DFT results

formula & system & method & remark & oxygen-17 quadrupolar coupling C_Q [MHz] \\
\hline
amorphous InGaZnO4 & O atom (bonded to 2 In, 1 Ga and 1 Zn; 3.34 Å from the defect) at interstitial H (charge +1; as a hydroxyl; nearest metals Zn at 2.5 Å, Zn at 2.5 Å, In at 2.6 Å, In at 2.8 Å and In at 3.1 Å) & LAK on r²SCAN geometries & such values missed their lab check; a learned potential made the glass; includes a lasting rearrangement of the glass & 1.75 \\